Simulation summary

Q: What does r²SCAN+rVV10 give for a surface O atom (bonded to 3 Zr; 2.8 Å below the surface's top heavy atom; one of 3 alike) of hydroxylated monoclinic ZrO2 (-111) facet with 4.5 μ-OH groups per nm²?
A: The shortest O-Zr bond distance is 2.07 angstrom and the maximum O–Zr bond length is 2.21 angstrom.